With r2SCAN+rVV10, we obtain for Si(111), with one OH on each top Si atom (remark: an idealized termination; a thin slab's edges, which may be those of its other face) an E_VBM − E_vac of -4.35 eV and an energy of the bottom of the conduction band, with the vacuum level as zero of -3.26 eV.

Calculations on hydroxylated β-Ga2O3(010), with 5.8 terminal OH and 5.8 bridging OH per nm² with r2SCAN+rVV10 (remark: a thin slab's edges, which may be those of its other face) yield an E_VBM − E_vac of -6.92 eV and an energy of the bottom of the conduction band, with the vacuum level as zero of -3.46 eV.

With HSE06//r2SCAN+rVV10, we obtain for hydroxylated monoclinic HfO2(-111), with 2.3 terminal OH, 2.3 bridging OH and 2.3 H2O per nm² (remark: a thin slab's edges, which may be those of its other face) an E_VBM − E_vac of -7.28 eV and an energy of the bottom of the conduction band, with the vacuum level as zero of -1.39 eV.

Calculations on bare GaN(10-10) with HSE06//r2SCAN+rVV10 (remark: a thin slab's edges, which may be those of its other face) yield an E_VBM − E_vac of -6.27 eV and an energy of the bottom of the conduction band, with the vacuum level as zero of -3.43 eV.

Calculations on bare tetragonal SrTiO3(001), SrO-ended with HSE06//r2SCAN+rVV10 (remark: the real surface's reconstruction is left out; a thin slab's edges, which may be those of its other face) yield an E_VBM − E_vac of -4.76 eV and an energy of the bottom of the conduction band, with the vacuum level as zero of -1.23 eV.

Calculations on free-standing monolayer WS2 (2H) under 2% biaxial compression with HSE06 (remark: such values missed their lab check) yield an E_VBM vs. vacuum of -6.03 eV.

Calculations on monolayer h-BN with r2SCAN+rVV10 (remark: a thin slab's edges, which may be those of its other face) yield a valence band maximum relative to the vacuum level of -6.04 eV and a conduction band minimum relative to the vacuum level of -0.84 eV.

Calculations on free-standing monolayer WSe2 (2H) under 2% biaxial tension with HSE06 (remark: such values missed their lab check) yield an E_VBM vs. vacuum of -5.56 eV.

Calculations on β-Si3N4(0001) with 6.0 NH2 and 6.0 NH per nm² with HSE06//r2SCAN+rVV10 (remark: a thin slab's edges, which may be those of its other face) yield an E_VBM − E_vac of -4.83 eV.

Calculations on bare anatase TiO2(101) with HSE06//r2SCAN+rVV10 (remark: a thin slab's edges, which may be those of its other face) yield an E_VBM − E_vac of -8.46 eV and an energy of the bottom of the conduction band, with the vacuum level as zero of -4.55 eV.

With rev-vdW-DF2, we obtain for free-standing monolayer SnS (puckered) (remark: such values missed their lab check) an E_VBM vs. vacuum of -4.79 eV.

With r2SCAN+rVV10, we obtain for bare monoclinic ZrO2(-111) (remark: a thin slab's edges, which may be those of its other face) an E_VBM − E_vac of -6.85 eV and an energy of the bottom of the conduction band, with the vacuum level as zero of -2.74 eV.